Within DFT-PBEsol, rhombohedral In1 P1 Y2 (R-3m) is found to have a density of states within about 0.4 eV of the Fermi level of 0.510 states/eV per atom. Cd substituting for Zn in Pt2CuZn (P4/mmm) (1 in 8) was studied in DFT-PBEsol (remark: doubtful: the average over energy may be far from the value at the Fermi level itself, and can even change the other way), where its density of states within about 0.4 eV of the Fermi level equals 0.575 states/eV per atom.